Q: What does r2SCAN+rVV10 give for BPS₃ (space group P2₁3)?
A: The V/N is 26.5 Å³/atom.

Q: What does DFT (r2SCAN) give for HfTaNi4 (space group P4/mmm)?
A: The V/N is 13.4 Å³/atom.